Simulation summary

crystal & method & remark & result \\
\hline
amorphous WTaB (atomic ratio W:Ta:B = 51:12:37) & r²SCAN & a learned potential made the glass & density 15.59 g/cm³; mean coordination number ⟨r⟩ 11.3; average bond length d$_{avg}$ 2.622 Å; formation energy per atom -0.0221 eV atom⁻¹ \\
amorphous GeS (atomic ratio Ge:S = 26:74) & a learned potential & - & density 2.269 g/cm³; number density 32.07 atoms/nm³; average coordination 2.529 \\
amorphous La–Si–Al–O (18.6 at.% La, 13.8 at.% Si, 4.8 at.% Al and 62.8 at.% O) & a learned potential & - & density 4.621 g/cm³; number density 67.72 atoms/nm³; mean cationic coordination number 5.674 \\
amorphous Zr–Bi–Ti–O (17.9 at.% Zr, 14.3 at.% Bi, 3.6 at.% Ti and 64.3 at.% O) & r2SCAN+rVV10 & a learned potential made the glass & density 6.806 g/cm³; elastic modulus 92.9 GPa; mean cationic coordination number ⟨CN⟩ 5.93; average bond length d$_{avg}$ 2.180 Å; formation energy per atom -2.78 eV atom⁻¹ \\
amorphous Si64B21P15 oxide & r2SCAN+rVV10 & a learned potential made the glass & density 2.224 g/cm³; elastic modulus 55.7 GPa; mean cationic coordination number ⟨CN⟩ 3.81; average bond length d$_{avg}$ 1.567 Å; formation energy per atom -2.76 eV atom⁻¹ \\
amorphous Ga–In–Zn–O (18.1 at.% Ga, 13.1 at.% In, 11 at.% Zn and 57.8 at.% O) & r2SCAN+rVV10 & a learned potential made the glass & density 5.867 g/cm³; elastic modulus 104 GPa; mean cationic coordination number ⟨CN⟩ 4.83; average bond length d$_{avg}$ 2.009 Å; formation energy per atom -1.82 eV atom⁻¹ \\
amorphous GeTeSe (atomic ratio Ge:Te:Se = 16:40.3:43.7) & a learned potential & - & density 4.774 g/cm³; number density 29.47 atoms/nm³; average coordination 2.387 \\
amorphous Si78Mg22 oxynitride with 15% N & r2SCAN+rVV10 & a learned potential made the glass & density 2.640 g/cm³; elastic modulus 101 GPa; mean cationic coordination number ⟨CN⟩ 4.16; average bond length d$_{avg}$ 1.748 Å; formation energy per atom -2.63 eV atom⁻¹ \\
amorphous Zn–W–Ge–O (28 at.% Zn, 8 at.% W, 4 at.% Ge and 60 at.% O) & r2SCAN+rVV10 & a learned potential made the glass & density 5.845 g/cm³; elastic modulus 66.6 GPa; mean cationic coordination number ⟨CN⟩ 4.46; average bond length d$_{avg}$ 1.933 Å; formation energy per atom -1.81 eV atom⁻¹ \\
amorphous Ti$_3$Ca$_2$ & r²SCAN & a learned potential made the glass & density 2.726 g/cm³; mean coordination number ⟨r⟩ 11.9; average bond length d$_{avg}$ 3.307 Å; formation energy per atom 0.269 eV atom⁻¹ \\
amorphous As10Se60S30 & r2SCAN+rVV10 & a learned potential made the glass & density 3.611 g/cm³; elastic modulus 12.0 GPa; mean coordination number ⟨r⟩ 2.10; average bond length d$_{avg}$ 2.295 Å; formation energy per atom 0.0715 eV atom⁻¹ \\
amorphous Al–La–Ta–Si–O (20.7 at.% Al, 7.4 at.% La, 6.6 at.% Ta, 2.2 at.% Si and 63.1 at.% O) & a learned potential & - & density 4.854 g/cm³; number density 75.80 atoms/nm³; mean cationic coordination number 5.238 \\